| Compound | Space group | Case | Functional | Remark | Result |
|---|---|---|---|---|---|
| TiReSi | P-62m | - | WC | - | electronic density of states near the Fermi level (within about 0.4 eV) 0.277 states/eV per atom |
| TiSnS4 | P2/m | - | PBE+D3(BJ) | - | electronic density of states near the Fermi level (within about 0.4 eV) 0.198 states/eV per atom |
| tetragonal RuHfSr2O6 | #87 | - | LDA | - | electronic density of states near the Fermi level (within about 0.4 eV) 0.338 states/eV per atom; spin polarisation in the vicinity of the Fermi level -43.96 %; highest spin moment of any atom 1.026 μ_B |
| Ba$_{2}$TiTaO$_{6}$ | P4/mmm | - | PBEsol | - | electronic density of states near the Fermi level (within about 0.4 eV) 0.218 states/eV per atom |
| InGaSe$_{2}$ | P4/mmm | P replacing Se (next to 4 Ga and 2 In), 1 in 16 | PBE | - | electronic density of states near the Fermi level (within about 0.4 eV) 0.389 states/eV per atom |
| orthorhombic PdSi | - | neutral Pd self-interstitial, 32-atom cell | r2SCAN | - | electronic density of states near the Fermi level (within about 0.4 eV) 0.253 states/eV per atom |
| ZrVSi$_{4}$ | F222 | - | WC | - | electronic density of states near the Fermi level (within about 0.4 eV) 0.336 states/eV per atom |
| W$_{4}$MoC$_{5}$ | Cm | - | PBEsol | - | electronic density of states near the Fermi level (within about 0.4 eV) 0.175 states/eV per atom |
| delta3-MoN | - | neutral He interstitial defect, 32-atom cell | r2SCAN | - | electronic density of states near the Fermi level (within about 0.4 eV) 0.322 states/eV per atom |
| TaWS$_{2}$Se$_{2}$ | P3m1 | Sc replacing Ta, 1 in 4 | PBE+D3(BJ) | - | electronic density of states near the Fermi level (within about 0.4 eV) 0.271 states/eV per atom |
| TaW$_{2}$CN$_{2}$ | Cm | P replacing N (next to 3 Ta and 3 W), 25% P | PBE | - | electronic density of states near the Fermi level (within about 0.4 eV) 0.282 states/eV per atom |
| HfMoN$_{2}$ | P$\bar{6}$m2 | - | PBEsol | - | electronic density of states near the Fermi level (within about 0.4 eV) 0.558 states/eV per atom |
| Mg10InAs | Amm2 | Cd substituting for Mg (site 6 of 7), 5% Cd | PBEsol | - | electronic density of states near the Fermi level (within about 0.4 eV) 0.391 states/eV per atom |
| Sn4S3Se4Te | P3m1 | As substituting for S (site 2 of 3), 11.1% As | LDA | - | electronic density of states near the Fermi level (within about 0.4 eV) 0.299 states/eV per atom |
| Ti4InAlC2 | P-6m2 | neutral Al vacancy, under -1.5% of biaxial strain in the (0001) plane, 32-atom cell | PBEsol | - | electronic density of states near the Fermi level (within about 0.4 eV) 0.505 states/eV per atom |
| CoNiCu | P3m1 | Li replacing Cu, 25% Li | r2SCAN | - | electronic density of states near the Fermi level (within about 0.4 eV) 0.846 states/eV per atom; spin polarisation in the vicinity of the Fermi level -67.40 %; net spin magnetic moment per cell 9.903 μ_B; highest spin moment of any atom 1.937 μ_B |
| Hf$_{6}$S$_{6}$Te$_{5}$Se | P31m | - | LDA | - | electronic density of states near the Fermi level (within about 0.4 eV) 0.258 states/eV per atom |
| D019 MgCd$_{3}$ | - | Pb replacing Cd, 1 in 18 | AM05 | doubtful | electronic density of states near the Fermi level (within about 0.4 eV) 0.315 states/eV per atom |
| LiB$_{4}$Ge | Pmmm | - | PBE | - | electronic density of states near the Fermi level (within about 0.4 eV) 0.261 states/eV per atom |
| GaAl$_{3}$N$_{3}$P | P3m1 | In replacing Al (next to 1 N), 1 in 12 | LAK | - | electronic density of states near the Fermi level (within about 0.4 eV) 0.051 states/eV per atom |
| Nb1 O8 Ti2 W1 | Cmmm, #65 | V_O^{0} (next to 2 Ti and 1 W), 24-atom cell | PBEsol | - | electronic density of states near the Fermi level (within about 0.4 eV) 0.466 states/eV per atom |
| InGa$_{2}$P$_{2}$Sb | P3m1 | neutral P vacancy (next to 4 Ga), 24-atom cell | WC | doubtful: the average over energy may be far from the value at the Fermi level itself, and can even change the other way | electronic density of states near the Fermi level (within about 0.4 eV) 0.202 states/eV per atom |
| ThSiS | I4/mmm | Ge replacing Si, 1 in 10 | PBEsol | doubtful | electronic density of states near the Fermi level (within about 0.4 eV) 0.222 states/eV per atom |
| Li3N-type Na$_{3}$N | - | O replacing N, 8.33% O | PBEsol | - | electronic density of states near the Fermi level (within about 0.4 eV) 0.091 states/eV per atom |
| hcp Al | - | (10$\bar{1}$0) surface, 4.9 Å film | PBE | - | electronic density of states near the Fermi level (within about 0.4 eV) 0.489 states/eV per atom |
| 1T-TiS$_{2}$ | P$\bar{3}$m1 | under +1.5% of biaxial strain in the (0001) plane | r²SCAN+rVV10 | doubtful | electronic density of states near the Fermi level (within about 0.4 eV) 0.141 states/eV per atom |
| TiPtTe$_{4}$ | C2/m | - | optB88-vdW | - | electronic density of states near the Fermi level (within about 0.4 eV) 0.566 states/eV per atom |
| TiNbSi$_{4}$ | P2$_{1}$/m | - | r2SCAN | - | electronic density of states near the Fermi level (within about 0.4 eV) 0.372 states/eV per atom |
| ZrTiC$_{2}$ | R$\bar{3}$m | neutral Zr vacancy, 28-atom cell | PBE | - | electronic density of states near the Fermi level (within about 0.4 eV) 0.300 states/eV per atom |
| PtInGa | F$\bar{4}$3m | - | optB88-vdW | - | electronic density of states near the Fermi level (within about 0.4 eV) 0.441 states/eV per atom |
| Ti$_{3}$Zr$_{3}$N$_{4}$ | Cm | - | LAK | - | electronic density of states near the Fermi level (within about 0.4 eV) 0.522 states/eV per atom |
| Cu$_{2}$OSe | P$\bar{4}$m2 | F replacing O, 25% F | LDA | - | electronic density of states near the Fermi level (within about 0.4 eV) 0.409 states/eV per atom |